Simulation summary

DFT (r2SCAN) run on tantalum niobium silicide (Ta2NbSi2) (P4/mbm, tetragonal) finished: density of electronic states g(E) within roughly 0.4 eV on either side of the Fermi level = 0.512 states/eV per atom, G_H = 122.5 GPa, E_VRH = 309.4 GPa, elastic stiffness constant C11 = 373.3 GPa, elastic stiffness constant C12 = 150.6 GPa, elastic stiffness constant C13 = 147.7 GPa
DFT (PBEsol) run on iron cobalt silicide (Fe8Co2Si) (C2/m, monoclinic), (100)-oriented surface, t_film = 20.6 Å finished: γ_surf = 3.15 J/m^2
HISS run on InGaNAs (R3m), (11-20) surface, 9.3 Å film finished: theoretical minimum direct band gap = 0.633 eV
WC run on intermetallic FePd5Cu6(001) slab (Immm, orthorhombic), t_film = 11.5 Å finished: vacuum work function = 4.83 eV